DFT results

Calculations on LuCd$_{3}$ (space group Cmcm) (r2SCAN cell and atomic positions, with b > a > c) with DFT-PBEsol yield a ballistic conductance per unit area across the (001) plane of 0.578 ×10¹⁵ S/m², a ballistic conductance per unit area across the (100) plane of 0.396 ×10¹⁵ S/m², a ballistic conductance per unit area across the (010) plane of 0.451 ×10¹⁵ S/m², a ballistic conductance per unit area across the (110) plane of 0.404 ×10¹⁵ S/m², a ballistic conductance per unit area across the (101) plane of 0.540 ×10¹⁵ S/m² and a ballistic conductance per unit area across the (011) plane of 0.565 ×10¹⁵ S/m².

Calculations on Rb3Au7 (space group Cmmm) (r2SCAN structure, axes a < c < b) with DFT-PBEsol yield a ballistic conductance per unit area across the (001) plane of 0.323 ×10¹⁵ S/m², a ballistic conductance per unit area across the (100) plane of 0.137 ×10¹⁵ S/m², a ballistic conductance per unit area across the (010) plane of 0.174 ×10¹⁵ S/m², a ballistic conductance per unit area across the (110) plane of 0.155 ×10¹⁵ S/m², a ballistic conductance per unit area across the (101) plane of 0.241 ×10¹⁵ S/m² and a ballistic conductance per unit area across the (011) plane of 0.292 ×10¹⁵ S/m².

With DFT-r2SCAN, we obtain for Pb2BiAuTe2S3 (space group Pmmn) (r2SCAN structure, axes a < c < b) (remark: without dispersion, so weakly bound layers or chains may lie too far apart) a ballistic conductance per unit area across the (001) plane of 0.00452 ×10¹⁵ S/m², a ballistic conductance per unit area across the (100) plane of 0.108 ×10¹⁵ S/m², a ballistic conductance per unit area across the (010) plane of 0.0898 ×10¹⁵ S/m², a ballistic conductance per unit area across the (110) plane of 0.112 ×10¹⁵ S/m², a ballistic conductance per unit area across the (101) plane of 0.0990 ×10¹⁵ S/m² and a ballistic conductance per unit area across the (011) plane of 0.0549 ×10¹⁵ S/m².

With TASK, we obtain for AuAl (space group P2$_{1}$/m) (remark: not checked against measurements) a ballistic conductance per unit area across the (111) plane of 0.542 ×10¹⁵ S/m² and a ballistic conductance per area, mean over all planes of 0.548 ×10¹⁵ S/m².

With DFT-PBEsol, we obtain for Hf3Si2 (space group P4/mbm) (r2SCAN structure) a ballistic conductance per unit area across the (001) plane of 0.620 ×10¹⁵ S/m², a ballistic conductance per unit area across the (100) plane of 0.502 ×10¹⁵ S/m², a ballistic conductance per unit area across the (110) plane of 0.489 ×10¹⁵ S/m², a ballistic conductance per unit area across the (101) plane of 0.599 ×10¹⁵ S/m² and a ballistic conductance per unit area across the (111) plane of 0.584 ×10¹⁵ S/m².

Calculations on YRh$_{2}$Si (space group P6$_{3}$/mmc) (at the r2SCAN equilibrium geometry) with r2SCAN+SOC yield a ballistic conductance per unit area across the (0001) plane of 0.447 ×10¹⁵ S/m², a ballistic conductance per unit area across the (10$\bar{1}$0) plane of 0.152 ×10¹⁵ S/m², a ballistic conductance per unit area across the (11$\bar{2}$0) plane of 0.153 ×10¹⁵ S/m² and a ballistic conductance per unit area across the (10$\bar{1}$1) plane of 0.204 ×10¹⁵ S/m².

Calculations on YIrGe (space group Pnma) (at the r2SCAN equilibrium geometry, lattice constants ordered b < a < c) with DFT-r2SCAN yield a ballistic conductance per unit area across the (111) plane of 0.274 ×10¹⁵ S/m².

Calculations on Re2C (space group P63/mmc) (r2SCAN structure) with LAK yield a ballistic conductance per unit area across the (0001) plane of 0.885 ×10¹⁵ S/m², a ballistic conductance per unit area across the (10$\bar{1}$0) plane of 0.497 ×10¹⁵ S/m², a ballistic conductance per unit area across the (11$\bar{2}$0) plane of 0.494 ×10¹⁵ S/m² and a ballistic conductance per unit area across the (10$\bar{1}$1) plane of 0.556 ×10¹⁵ S/m².

With DFT-PBEsol, we obtain for Sc$_{5}$Pd$_{4}$Si$_{6}$ (space group Immm) (r²SCAN geometry, a < b < c setting) a ballistic conductance per unit area across the (001) plane of 0.133 ×10¹⁵ S/m², a ballistic conductance per unit area across the (100) plane of 0.276 ×10¹⁵ S/m², a ballistic conductance per unit area across the (010) plane of 0.192 ×10¹⁵ S/m², a ballistic conductance per unit area across the (110) plane of 0.264 ×10¹⁵ S/m², a ballistic conductance per unit area across the (101) plane of 0.268 ×10¹⁵ S/m² and a ballistic conductance per unit area across the (011) plane of 0.178 ×10¹⁵ S/m².

With DFT-PBEsol, we obtain for Mg2Ir5ZnB2 (space group P4/mbm, No. 127) (r2SCAN structure) a ballistic conductance per unit area across the (001) plane of 0.853 ×10¹⁵ S/m², a ballistic conductance per unit area across the (100) plane of 0.428 ×10¹⁵ S/m², a ballistic conductance per unit area across the (110) plane of 0.400 ×10¹⁵ S/m², a ballistic conductance per unit area across the (101) plane of 0.826 ×10¹⁵ S/m² and a ballistic conductance per unit area across the (111) plane of 0.805 ×10¹⁵ S/m².

Calculations on CaBe2Ge2 (space group P4/nmm) (r2SCAN structure) with r2SCAN+SOC yield a ballistic conductance per unit area across the (001) plane of 0.106 ×10¹⁵ S/m², a ballistic conductance per unit area across the (100) plane of 0.461 ×10¹⁵ S/m², a ballistic conductance per unit area across the (110) plane of 0.410 ×10¹⁵ S/m², a ballistic conductance per unit area across the (101) plane of 0.428 ×10¹⁵ S/m² and a ballistic conductance per unit area across the (111) plane of 0.396 ×10¹⁵ S/m².

Calculations on NaTl (space group P6$_{3}$/mmc) (at the r2SCAN equilibrium geometry) with LAK yield a ballistic conductance per unit area across the (0001) plane of 0.0512 ×10¹⁵ S/m², a ballistic conductance per unit area across the (10$\bar{1}$0) plane of 0.157 ×10¹⁵ S/m², a ballistic conductance per unit area across the (11$\bar{2}$0) plane of 0.162 ×10¹⁵ S/m² and a ballistic conductance per unit area across the (10$\bar{1}$1) plane of 0.146 ×10¹⁵ S/m².

With LAK, we obtain for CrB-type SrSi (r2SCAN cell and atomic positions, with b > a > c) a ballistic conductance per unit area across the (001) plane of 0.186 ×10¹⁵ S/m², a ballistic conductance per unit area across the (100) plane of 0.126 ×10¹⁵ S/m², a ballistic conductance per unit area across the (010) plane of 0.0805 ×10¹⁵ S/m², a ballistic conductance per unit area across the (110) plane of 0.123 ×10¹⁵ S/m², a ballistic conductance per unit area across the (101) plane of 0.166 ×10¹⁵ S/m² and a ballistic conductance per unit area across the (011) plane of 0.178 ×10¹⁵ S/m².

Calculations on Zr$_{5}$InPb$_{3}$ (space group P6$_{3}$/mcm) (at the r2SCAN equilibrium geometry) with DFT-HSE06 yield a ballistic conductance per unit area across the (0001) plane of 0.393 ×10¹⁵ S/m², a ballistic conductance per unit area across the (10$\bar{1}$0) plane of 0.214 ×10¹⁵ S/m², a ballistic conductance per unit area across the (11$\bar{2}$0) plane of 0.217 ×10¹⁵ S/m² and a ballistic conductance per unit area across the (10$\bar{1}$1) plane of 0.352 ×10¹⁵ S/m².

Calculations on ScOsGe (space group P$\bar{6}$2m) (at the r2SCAN equilibrium geometry) with DFT-HSE06 yield a ballistic conductance per unit area across the (0001) plane of 0.369 ×10¹⁵ S/m², a ballistic conductance per unit area across the (10$\bar{1}$0) plane of 0.0507 ×10¹⁵ S/m², a ballistic conductance per unit area across the (11$\bar{2}$0) plane of 0.0510 ×10¹⁵ S/m² and a ballistic conductance per unit area across the (10$\bar{1}$1) plane of 0.320 ×10¹⁵ S/m².

With LAK, we obtain for CrB-type ZrAl (DFT-r2SCAN optimised structure, a$_{0}$ < c$_{0}$ < b$_{0}$) a ballistic conductance per unit area across the (001) plane of 0.407 ×10¹⁵ S/m², a ballistic conductance per unit area across the (100) plane of 0.814 ×10¹⁵ S/m², a ballistic conductance per unit area across the (010) plane of 0.399 ×10¹⁵ S/m², a ballistic conductance per unit area across the (110) plane of 0.790 ×10¹⁵ S/m², a ballistic conductance per unit area across the (101) plane of 0.713 ×10¹⁵ S/m² and a ballistic conductance per unit area across the (011) plane of 0.407 ×10¹⁵ S/m².